When Mg diffusion along the coincidence interface of Cu(111) with N-terminated wurtzite AlN(000-1) (matched at 13:9 surface cells, rotated by 13.9°, AlN strained by -2.2% and -2.2%) is calculated with RPBE (remark: the same calculation in r2SCAN missed its lab check; an idealized interface; the cell's two interfaces act on each other across the thin layer), the migration barrier of the pair of substitutional Mg and a vacancy on Cu sites (along [-101]) is 1.69 eV, the migration barrier of the pair of substitutional Mg and a vacancy on Cu sites (along [1-21]) is 1.69 eV, the migration barrier of the Mg interstitial or interstitialcy (along [-101]) is 1.07 eV and the migration barrier of the Mg interstitial or interstitialcy (along [1-21]) is 1.07 eV.